Calculated properties

When Ti (space group P6/mmm) (at 4 GPa) is calculated with DFT (PBEsol), the relative volume change is -3.113 %.

We ran DFT (PBEsol) on TaP (space group I41md) (at 4 GPa) and found that its relative volume change is -1.741 %.

We ran DFT (PBEsol) on AlB2-type tantalum diboride (at 6 GPa) and found that its relative volume change is -1.800 %.

When B$_2$NAs (space group P-4m2) (at 6 GPa) is calculated with r2SCAN meta-GGA, the relative volume change is -2.716 %.